Simulation summary

We ran r2SCAN+rVV10 on As2GaIn2Sb in No. 25 and found that its calculated gap between filled and empty levels is 0.000 eV.
When a (110) film of Y8RuCu2 (about 10 Å thick (on the ordered crystal's own axes), with Lu for the outermost Y) is calculated with GGA-PBEsol, the density of states within about 0.2 eV of the Fermi level is 1.172 states/eV per atom, the spin polarisation near the Fermi level is -0.56 % and the largest spin moment on one atom is 0.054 μB.
When a (001) slab of AgBO2 in No. 15 (7.6 Å thick) is calculated with HSE, the mean distance to the nearest neighbour is 1.578 Å, the distance between the film's outermost nuclei is 6.882 Å and the shortest distance between two atoms is 1.289 Å.
We ran r²SCAN on a (010) slab of Mn2O7Ta2 in No. 12 (8.9 Å thick) (remark: not the ground state) and found that its surface energy is 0.68 J/m2.
When a (11-20) slab of BiBr6CsLi2 in No. 148 (3.5 Å thick) is calculated with HSE, the surface energy is 0.18 J/m2.
When BeSeTeZn in No. 26 is calculated with PET-MAD-S 1.6+D3(BJ) (machine-learned potential), the volume is 22.2 Å³/atom.
When a (001) slab of AlAu2 in No. 62 (4.4 Å thick) is calculated with DFT-LDA (remark: doubtful), the density of states within about 0.2 eV of the Fermi level is 0.488 states/eV per atom.
When a neutral Y vacancy in LaYSeS in R3m (28-atom cell) is calculated with r2SCAN+SOC, the density of states within about 0.4 eV of the Fermi level is 0.416 states/eV per atom.